Calculated properties

- La6MnSn2S14 [P3]: r2SCAN vibrational free energy (50 K) 33 meV/atom, vibrational free energy (100 K) 29 meV/atom, vibrational free energy (200 K) 10 meV/atom, vibrational free energy (298 K) -19 meV/atom, vibrational free energy (600 K) -152 meV/atom, vibrational free energy (1000 K) -386 meV/atom